Calculated properties

At the r2SCAN shifted to the HSE06 gap + spin-orbit coupling level, tetragonal LaBiO2Te (space group I4mm, #107) shows an ordinary-ray index of refraction at a wavelength of 589 nm of 3.40 and a refractive index along the c axis at 589 nm of 3.47.